First-principles data

According to r2SCAN meta-GGA, cooperite (PtS) (+2.25% shear strain between [110] and [001]) has an E$_{strained}$ − E$_{unstrained}$ of 0.856 meV/atom and a shear stress τ of 0.653 GPa.

At the r2SCAN meta-GGA level, AgGaSe$_2$O$_8$ (space group C2/m) (-3% biaxial strain in the (001) plane) shows an E$_{strained}$ − E$_{unstrained}$ of 11.27 meV/atom and a half-trace of the in-plane stress tensor (compression negative) of -4.656 GPa.

At the r²SCAN+rVV10+SOC level, Ba2MgInZn2Ga4 (space group C222) (-1.5% biaxial strain in the (001) plane) shows an E$_{strained}$ − E$_{unstrained}$ of 3.579 meV/atom and a half-trace of the in-plane stress tensor (compression negative) of -1.686 GPa.

At the DFT-LDA level, PoTeSe$_4$ (space group P2/m) (+3.6% shear strain between [100] and [010]) shows an E$_{strained}$ − E$_{unstrained}$ of 2.959 meV/atom and a shear stress τ of 0.979 GPa.